Compound, Space group, Theory, Result
orthorhombic Pd₃AuSn₂, #26, r2SCAN, field gradient Vzz (Au) -5.67 ×10²¹ V/m²; field gradient's asymmetry (Au) 0.49; quadrupole coupling size (Au) 75.1 MHz; highest NQR line (Au) 39.0 MHz
triclinic C₉H₁₁N₃O₂S, #2, r2SCAN+rVV10 shifted to the HSE06 gap, Abbe number 8.4